Computed values

compound, symmetry, system, theory, remark, result
TaSiC2, "R3m, rhombohedral", -, GGA-PBE, -, density of states within about 0.4 eV of the Fermi energy 0.336 states/eV per atom
Ge6SiC, "P3m1, trigonal", "Mn_Si center, 1-in-4 replacement", r²SCAN, -, density of states within about 0.4 eV of the Fermi energy 0.129 states/eV per atom; near-EF spin polarization 29.75 %; M_tot per cell 3.503 μB; maximum site-projected spin moment 3.494 μB
W2NbTaSe8, "Pmm2, orthorhombic", -, GGA-PBE, -, density of states within about 0.4 eV of the Fermi energy 0.377 states/eV per atom
SnGe, R-3m, "P substituting for Ge, 12.5% P", PBEsol+D3, -, density of states within about 0.4 eV of the Fermi energy 0.171 states/eV per atom
ReNbSi, "P31m, trigonal", "Sb_Si center (6-fold site), 1-in-9 replacement", r²SCAN, -, density of states within about 0.4 eV of the Fermi energy 0.449 states/eV per atom
Mo2Zr Laves phase, -, "Ta_Mo center, 1-in-16 replacement", GGA-PBEsol, -, density of states within about 0.4 eV of the Fermi energy 0.635 states/eV per atom
Nb2CS2, "R-3m, rhombohedral", "Ta_Nb center, 25% Ta doping", PBE+D3(BJ), -, density of states within about 0.4 eV of the Fermi energy 0.283 states/eV per atom
ZrAl, "P-6m2, hexagonal", "W_Zr center, 1-in-18 replacement", r²SCAN+rVV10, -, density of states within about 0.4 eV of the Fermi energy 0.914 states/eV per atom
LiRuIn2, Fm-3m, "neutral Li vacancy, 32-atom cell", GGA-PBEsol, -, density of states within about 0.4 eV of the Fermi energy 0.469 states/eV per atom
PbZn, "Pm-3m, cubic", -, GGA-PBE, doubtful, density of states within about 0.4 eV of the Fermi energy 0.472 states/eV per atom
Pt8Ge3Si5, "Pm, monoclinic", "v_Pt (q = 0) center (site 1 of 6), supercell size: 32 atoms", r²SCAN, -, density of states within about 0.4 eV of the Fermi energy 0.257 states/eV per atom
ZrMoTe4, P21/m, "neutral Zr vacancy, 24-atom cell", rVV10, -, density of states within about 0.4 eV of the Fermi energy 0.573 states/eV per atom
PtCu3, "Pm-3m, cubic", "Ga_Cu center, 1-in-24 replacement", GGA-PBE, -, density of states within about 0.4 eV of the Fermi energy 0.327 states/eV per atom
NbMoN2, "P-6m2, hexagonal", -, WC, doubtful, density of states within about 0.4 eV of the Fermi energy 0.472 states/eV per atom
α-Zr, -, "(11-20) surface plane, film thickness 9.6 Å", GGA-PBEsol, -, density of states within about 0.4 eV of the Fermi energy 1.397 states/eV per atom
B2 AlIr, -, "Cd_Al center, 1-in-16 replacement", SCAN, -, density of states within about 0.4 eV of the Fermi energy 0.159 states/eV per atom
ZrTiN2, Cmmm, "Sn substituting for Ti (site 2 of 2), 12.5% Sn", DFT-LDA, -, density of states within about 0.4 eV of the Fermi energy 0.371 states/eV per atom
In12Te15Se, R3m, -, r²SCAN+D3(BJ), -, density of states within about 0.4 eV of the Fermi energy 0.220 states/eV per atom
In2Ga4AsSb5, Pm, "neutral Sb vacancy (site 2 of 5), 24-atom cell", r²SCAN+SOC, -, density of states within about 0.4 eV of the Fermi energy 0.145 states/eV per atom
SnTi2ZrTe8, "P2/m, monoclinic", "In_Sn center, 1-in-4 replacement", PBE+D3(BJ), -, density of states within about 0.4 eV of the Fermi energy 0.512 states/eV per atom
AlBNSb, "P3m1, trigonal", "v_Al (q = 0) center, supercell size: 36 atoms", TPSS, -, density of states within about 0.4 eV of the Fermi energy 0.101 states/eV per atom
Ga4As3Bi, "Pmm2, orthorhombic", -, PW91, -, density of states within about 0.4 eV of the Fermi energy 0.038 states/eV per atom
Sn2Ag3Li3, "Pmm2, orthorhombic", "v_Sn (q = 0) center (site 1 of 2), biaxial ε∥ = -1%, (001) plane in the ordered lattice's basis, cell size 32 atoms", r²SCAN, -, density of states within about 0.4 eV of the Fermi energy 0.278 states/eV per atom
C15 Ni2Ca, "Fd-3m, cubic", -, GGA-PBEsol, -, density of states within about 0.4 eV of the Fermi energy 0.792 states/eV per atom
alpha-CTa2, P-3m1, "neutral Ta vacancy, 27-atom cell", WC, -, density of states within about 0.4 eV of the Fermi energy 0.444 states/eV per atom
CoPtO2 delafossite, -, "v_O (q = 0) center, supercell size: 28 atoms", GGA-PBEsol, -, density of states within about 0.4 eV of the Fermi energy 0.363 states/eV per atom
Al3CuNiPt, "R3m, rhombohedral", -, vdW-DF2, -, density of states within about 0.4 eV of the Fermi energy 0.490 states/eV per atom
CoNi3Si8, Pm-3m, "neutral Si vacancy, 24-atom cell", DFT-LDA, -, density of states within about 0.4 eV of the Fermi energy 0.282 states/eV per atom
Ti4ZrHfN6, "C2/m, monoclinic", "v_Ti (q = 0) center (site 1 of 2), supercell size: 24 atoms", GGA-PBEsol, -, density of states within about 0.4 eV of the Fermi energy 0.335 states/eV per atom
C54 TiSi2, Fddd, "neutral N interstitial, under +2.4% of biaxial strain in the (001) plane, 36-atom cell", r²SCAN, -, density of states within about 0.4 eV of the Fermi energy 0.328 states/eV per atom
SnSi3Ge4, "P3m1, trigonal", "v_Si (q = 0) center (next to 4 Si), supercell size: 32 atoms", GGA-PBEsol, -, density of states within about 0.4 eV of the Fermi energy 0.176 states/eV per atom
NbSi5C6, "P3m1, trigonal", -, GGA-PBE, -, density of states within about 0.4 eV of the Fermi energy 0.197 states/eV per atom